DFT results

atomic Cl adsorbed on amorphous SiO2 with 4.1 F per nm², coverage 0.69 per nm² by HSE06-D3//r2SCAN+rVV10 (remark: not checked against measurements; one small patch, and a learned potential made the glass; the surface is metastable, as it has a lower form) -> electronic adsorption energy ΔE_ads, exothermic negative -0.32 eV, adsorption energy referenced to half a gas-phase Cl2 molecule 0.99 eV
SiH2(NEt2)2 adsorbed on Si(111), with one H on each top Si atom, coverage 0.65 per nm², intact by rev-vdW-DF2//r2SCAN+rVV10 (remark: not checked against measurements) -> electronic adsorption energy ΔE_ads, exothermic negative -0.55 eV
SiF4(ads) on a-HfO2, OH site density 6.7 /nm², coverage 0.84 per nm², intact by r2SCAN+rVV10 (remark: not checked against measurements; one small patch, and a learned potential made the glass) -> electronic adsorption energy ΔE_ads, exothermic negative -1.64 eV
acetone adsorbed on amorphous Al2O3 with 7.2 OH per nm², coverage 0.90 per nm², intact by r2SCAN+rVV10 (remark: not checked against measurements; one small patch, and a learned potential made the glass; the surface is metastable, as it has a lower form) -> electronic adsorption energy ΔE_ads, exothermic negative -1.17 eV